Calculated properties

r²SCAN+D3(BJ)-ATM run on trigonal Ta₂K₃PO₉ (space group P3̄m1) (remark: without LO-TO splitting) finished: highest zone-center phonon frequency = 922 cm⁻¹
PBEsol run on tetragonal Ag₃Hg₄ (space group I4/mmm) finished: volume = 19.4 Å³ per atom
r2SCAN run on orthorhombic ZnHg₄Se₂Te₃ (space group Imm2), shear strain of +1.5% between the [001] and [010] directions finished: mean distance to the nearest neighbour = 2.708 Å, shortest distance from Te to its first shell of neighbours = 2.655 Å, longest distance from Te to its first shell of neighbours = 2.829 Å
LDA run on ZrTa2VSi2 (space group Cm) (remark: doubtful: it includes the strain energy of another functional's geometry) finished: formation energy = -0.53 eV per atom
mBEEF run on CsK2Br3 (space group Immm) finished: hole mass (harmonic mean over directions) = 1.817 m_e, energy relative to the P-3m1 structure = 10.54 meV/atom
PET-OMAD-S (machine-learned potential) run on tetragonal AgNb₂ (space group I4/mmm) (remark: doubtful: the cell is unstable against strain in DFT) finished: elastic constant C11 = 264.4 GPa, elastic constant C12 = 90.38 GPa, elastic constant C13 = 125.2 GPa, elastic constant C33 = 208.5 GPa, elastic constant C44 = 66.49 GPa
r2SCAN run on hexagonal Ga₃Cu₂La (space group P6/mmm) finished: resistivity from phonons at 300 K (in the basal plane) = 16.44 μΩ cm, resistivity from phonons at 300 K (along c) = 15.17 μΩ cm, electron-phonon coupling constant λ = 0.360, electrons' mean free path at 300 K = 9.858 nm
PBEsol run on rhombohedral SnCuAsSb (space group R3m) finished: resistivity at 300 K = 38.0 μΩ cm
r2SCAN run on MgLaScCd (space group F-43m), +2% uniaxial strain along [100] finished: lowest optical phonon at the zone centre (negative if imaginary) = 92.85 cm⁻¹
r2SCAN run on tetragonal GaIr₂Zr (space group I4/mmm) finished: density of states within about 0.4 eV of the Fermi level = 0.241 states/eV per atom, highest zone-centre vibration of the computed cell = 274.0 cm⁻¹
mBEEF run on tetragonal La₂SiO₅ (lanthanum oxyorthosilicate) (space group I4₁/amd) finished: formation energy = -3.42 eV per atom
r2SCAN run on tetragonal ZnCuSr₂O₄ (space group P4/mmm), +2% biaxial strain parallel to (001) finished: lowest optical phonon at the zone centre (negative if imaginary) = 25.37 cm⁻¹
HSE06 run on trigonal Al₂GaNP₂ (space group P3m1), +0.5% biaxial strain parallel to (0001) finished: lattice constant a = 3.618 Å, density = 3.252 g/cm³, mean distance to the nearest neighbour = 2.154 Å, shortest distance from Ga to its first shell of neighbours = 1.967 Å, longest distance from Ga to its first shell of neighbours = 1.967 Å
PET-OMAD-S (machine-learned potential) run on trigonal Hg₂MgS₃ (space group P3m1) finished: elastic constant C44 = 12.73 GPa, Poisson's ratio (Hill average) = 0.386, longitudinal speed of sound in a polycrystal = 3.605 km/s, transverse speed of sound in a polycrystal = 1.555 km/s, elastic Debye temperature = 180.4 K
HSE06 run on monoclinic Ba₂GeS₄ (space group P2₁/m) finished: formation energy = -1.64 eV per atom
HSE12+SOC run on Ta5Nb (space group P4/mmm) finished: density of states within about 0.2 eV of the Fermi level = 1.065 states/eV per atom
BLYP run on PbGe (space group P63mc) finished: density of states within about 0.2 eV of the Fermi level = 0.143 states/eV per atom
optB86b-vdW run on trigonal Ga₃SbTe₂ (space group P3̄m1) finished: density of states within about 0.2 eV of the Fermi level = 0.383 states/eV per atom
LDA run on tetragonal Mo₂V₃ (space group I4/mmm) finished: density of states within about 0.2 eV of the Fermi level = 0.987 states/eV per atom
HSE12s run on fluorite-type platinum dialuminide finished: lowest optical phonon at the zone centre (negative if imaginary) = 235.1 cm⁻¹
r2SCAN run on orthorhombic Y₄Te₃Se₅ (space group Fmm2) finished: density = 6.173 g/cm³, mean distance to the nearest neighbour = 2.991 Å, lattice constant a = 8.450 Å, lattice constant b = 8.453 Å, lattice constant c = 17.07 Å, mean distance from Te to its 5 nearest neighbours = 3.040 Å
PBEsol run on rhombohedral AlV₃Nb₂ (space group R3̄m) finished: density of states within about 0.4 eV of the Fermi level = 1.071 states/eV per atom
PBEsol run on MoN (space group R3m), on the lattice of TiN finished: resistivity times mean free path, ρλ (in the basal plane) = 5.669 10⁻¹⁶ Ω m², resistivity times mean free path, ρλ (along c) = 19.96 10⁻¹⁶ Ω m²
PBEsol run on AlB2-type Zn₂Sc finished: resistivity times mean free path, ρλ (mean over directions) = 9.093 10⁻¹⁶ Ω m², resistivity times mean free path, ρλ (in the basal plane) = 11.55 10⁻¹⁶ Ω m², resistivity times mean free path, ρλ (along c) = 6.378 10⁻¹⁶ Ω m², Poisson's ratio (Hill average) = 0.231, longitudinal speed of sound in a polycrystal = 5.289 km/s, transverse speed of sound in a polycrystal = 3.130 km/s